Compound; Symmetry; Functional; θ_D from elastic constants [K]
WTaC2; Imm2, orthorhombic; r2SCAN; 560.6
Ir2MnPr2; C2/m, monoclinic; PET-OMat-S (machine-learned potential); 185.9
In5N2PAs2; Imm2, orthorhombic; PET-MAD-S 1.6 (machine-learned potential); 289.8
TiS; P6_3/mmc, hexagonal; HSE06; 605.5